First-principles data

Crystal & Space group & Method & Result \\
\hline
Na$_{2}$LiMnBr$_{6}$ & P1 & r2SCAN+U+rVV10 shifted to the HSE06 gap & calculated offset of the absorption onset above the band gap 0.14 eV; absorption threshold for vertical transitions at α = 10 μm⁻¹ 1.26 eV; direct-transition absorption coefficient α(589 nm) 15 per μm; theoretical maximum power conversion efficiency of a 0.5 μm thick solar cell from direct absorption 27.8 % \\
Os$_{2}$Ge$_{3}$ & Pbcn & r2SCAN shifted to the HSE06 gap & calculated offset of the absorption onset above the band gap 0.20 eV; absorption threshold for vertical transitions at α = 10 μm⁻¹ 1.90 eV; direct-transition absorption coefficient α(589 nm) 36 per μm; theoretical maximum power conversion efficiency of a 0.5 μm thick solar cell from direct absorption 26.8 % \\
Al2BiTe4 & P4/nnc & r2SCAN+rVV10 shifted to the HSE06 gap & calculated offset of the absorption onset above the band gap 0.28 eV; absorption threshold for vertical transitions at α = 10 μm⁻¹ 2.52 eV; direct-transition absorption coefficient α(589 nm) 0.00 per μm; theoretical maximum power conversion efficiency of a 0.5 μm thick solar cell from direct absorption 12.8 % \\
Rb$_{2}$PbTh$_{2}$Te$_{6}$ & C2/m & r2SCAN+rVV10 shifted to the HSE06 gap & calculated offset of the absorption onset above the band gap 0.26 eV; absorption threshold for vertical transitions at α = 10 μm⁻¹ 2.87 eV; direct-transition absorption coefficient α(589 nm) 0.00 per μm; theoretical maximum power conversion efficiency of a 0.5 μm thick solar cell from direct absorption 7.6 % \\
CaPtGeO$_{6}$ & P-31c & r2SCAN shifted to the HSE06 gap & calculated offset of the absorption onset above the band gap 0.20 eV; absorption threshold for vertical transitions at α = 10 μm⁻¹ 0.79 eV; direct-transition absorption coefficient α(589 nm) 13 per μm; theoretical maximum power conversion efficiency of a 0.5 μm thick solar cell from direct absorption 15.7 % \\
NiRuF$_{6}$ & R-3 & r2SCAN+U shifted to the HSE06 gap & calculated offset of the absorption onset above the band gap 0.05 eV; absorption threshold for vertical transitions at α = 10 μm⁻¹ 4.68 eV; direct-transition absorption coefficient α(589 nm) 0.00 per μm; theoretical maximum power conversion efficiency of a 0.5 μm thick solar cell from direct absorption 5.5 % \\
Ba$_{2}$CdPuO$_{6}$ & P2$_{1}$/c & r2SCAN shifted to the HSE06 gap & calculated offset of the absorption onset above the band gap 0.08 eV; absorption threshold for vertical transitions at α = 10 μm⁻¹ 4.21 eV; direct-transition absorption coefficient α(589 nm) 0.00 per μm; theoretical maximum power conversion efficiency of a 0.5 μm thick solar cell from direct absorption 2.5 % \\
AcRuTlH$_{6}$ & P3m1 & r2SCAN shifted to the HSE06 gap & calculated offset of the absorption onset above the band gap 0.03 eV; absorption threshold for vertical transitions at α = 10 μm⁻¹ 2.67 eV; direct-transition absorption coefficient α(589 nm) 0.00 per μm; theoretical maximum power conversion efficiency of a 0.5 μm thick solar cell from direct absorption 10.7 % \\
Fr$_{2}$VI$_{5}$ & Fmm2 & r2SCAN+U+rVV10 shifted to the HSE06 gap & calculated offset of the absorption onset above the band gap 0.31 eV; absorption threshold for vertical transitions at α = 10 μm⁻¹ 2.84 eV; direct-transition absorption coefficient α(589 nm) 0.080 per μm; theoretical maximum power conversion efficiency of a 0.5 μm thick solar cell from direct absorption 14.9 % \\
Gd$_{2}$SnAt$_{2}$ & P-3m1 & r2SCAN+rVV10 shifted to the HSE06 gap & calculated offset of the absorption onset above the band gap 0.42 eV; absorption threshold for vertical transitions at α = 10 μm⁻¹ 0.77 eV; direct-transition absorption coefficient α(589 nm) 21 per μm; theoretical maximum power conversion efficiency of a 0.5 μm thick solar cell from direct absorption 2.9 % \\
Cs$_{2}$ZnNp$_{2}$S$_{6}$ & C2/m & r2SCAN+rVV10 shifted to the HSE06 gap & calculated offset of the absorption onset above the band gap 0.01 eV; absorption threshold for vertical transitions at α = 10 μm⁻¹ 3.34 eV; direct-transition absorption coefficient α(589 nm) 0.00 per μm; theoretical maximum power conversion efficiency of a 0.5 μm thick solar cell from direct absorption 12.8 % \\
KGdThTe$_{6}$ & Amm2 & r2SCAN+rVV10 shifted to the HSE06 gap & calculated offset of the absorption onset above the band gap 0.71 eV; absorption threshold for vertical transitions at α = 10 μm⁻¹ 1.52 eV; theoretical maximum power conversion efficiency of a 0.5 μm thick solar cell from direct absorption 5.8 % \\
K$_{2}$U$_{2}$SnTe$_{6}$ & C2/m & r2SCAN+rVV10 shifted to the HSE06 gap & calculated offset of the absorption onset above the band gap 0.02 eV; absorption threshold for vertical transitions at α = 10 μm⁻¹ 1.42 eV; direct-transition absorption coefficient α(589 nm) 14 per μm; theoretical maximum power conversion efficiency of a 0.5 μm thick solar cell from direct absorption 32.1 % \\
Li$_{3}$BaTcN$_{3}$ & R-3 & r2SCAN shifted to the HSE06 gap & calculated offset of the absorption onset above the band gap 0.11 eV; absorption threshold for vertical transitions at α = 10 μm⁻¹ 1.49 eV; direct-transition absorption coefficient α(589 nm) 30 per μm; theoretical maximum power conversion efficiency of a 0.5 μm thick solar cell from direct absorption 29.7 % \\
CaAuScTe$_{3}$ & P2$_{1}$/m & r2SCAN+rVV10 shifted to the HSE06 gap & calculated offset of the absorption onset above the band gap 0.10 eV; absorption threshold for vertical transitions at α = 10 μm⁻¹ 1.93 eV; direct-transition absorption coefficient α(589 nm) 15 per μm; theoretical maximum power conversion efficiency of a 0.5 μm thick solar cell from direct absorption 13.1 % \\
CsCo(SO4)2 & P-1 & r2SCAN+U shifted to the HSE06 gap & calculated offset of the absorption onset above the band gap 0.02 eV; absorption threshold for vertical transitions at α = 10 μm⁻¹ 2.88 eV; direct-transition absorption coefficient α(589 nm) 0.00 per μm; theoretical maximum power conversion efficiency of a 0.5 μm thick solar cell from direct absorption 7.9 % \\
Ca$_{2}$CuZn$_{2}$P$_{3}$ & P6$_{3}$/mmc & r2SCAN shifted to the HSE06 gap & calculated offset of the absorption onset above the band gap 1.45 eV; absorption threshold for vertical transitions at α = 10 μm⁻¹ 2.78 eV; direct-transition absorption coefficient α(589 nm) 0.37 per μm; theoretical maximum power conversion efficiency of a 0.5 μm thick solar cell from direct absorption 6.7 % \\
CeAgTeS & R-3m & r2SCAN+rVV10 shifted to the HSE06 gap & calculated offset of the absorption onset above the band gap 0.41 eV; absorption threshold for vertical transitions at α = 10 μm⁻¹ 3.87 eV; direct-transition absorption coefficient α(589 nm) 0.00 per μm; theoretical maximum power conversion efficiency of a 0.5 μm thick solar cell from direct absorption 7.0 % \\
BaSn2O3 & Pnn2 & r2SCAN shifted to the HSE06 gap & calculated offset of the absorption onset above the band gap 0.81 eV; absorption threshold for vertical transitions at α = 10 μm⁻¹ 2.29 eV; direct-transition absorption coefficient α(589 nm) 2.2 per μm; theoretical maximum power conversion efficiency of a 0.5 μm thick solar cell from direct absorption 11.4 % \\
PtSiS & Pca2$_{1}$ & r2SCAN shifted to the HSE06 gap & calculated offset of the absorption onset above the band gap 0.50 eV; absorption threshold for vertical transitions at α = 10 μm⁻¹ 2.49 eV; direct-transition absorption coefficient α(589 nm) 0.00 per μm; theoretical maximum power conversion efficiency of a 0.5 μm thick solar cell from direct absorption 12.1 % \\
Cs$_{2}$GeTe$_{4}$ & Pnma & r2SCAN+rVV10 shifted to the HSE06 gap & calculated offset of the absorption onset above the band gap 0.05 eV; absorption threshold for vertical transitions at α = 10 μm⁻¹ 1.61 eV; direct-transition absorption coefficient α(589 nm) 30 per μm; theoretical maximum power conversion efficiency of a 0.5 μm thick solar cell from direct absorption 29.9 % \\
YCuSe$_{2}$ & Pnma & r2SCAN shifted to the HSE06 gap & calculated offset of the absorption onset above the band gap 0.33 eV; absorption threshold for vertical transitions at α = 10 μm⁻¹ 2.87 eV; direct-transition absorption coefficient α(589 nm) 0.00 per μm; theoretical maximum power conversion efficiency of a 0.5 μm thick solar cell from direct absorption 10.3 % \\
Cs5GeP3 & Pnma & r2SCAN+rVV10 shifted to the HSE06 gap & calculated offset of the absorption onset above the band gap 0.25 eV; absorption threshold for vertical transitions at α = 10 μm⁻¹ 2.27 eV; direct-transition absorption coefficient α(589 nm) 5.7 per μm; theoretical maximum power conversion efficiency of a 0.5 μm thick solar cell from direct absorption 22.9 % \\
K5MnH8 & Cmmm & r2SCAN shifted to the HSE06 gap & calculated offset of the absorption onset above the band gap 2.08 eV; absorption threshold for vertical transitions at α = 10 μm⁻¹ 5.71 eV; direct-transition absorption coefficient α(589 nm) 0.00 per μm; theoretical maximum power conversion efficiency of a 0.5 μm thick solar cell from direct absorption 1.2 % \\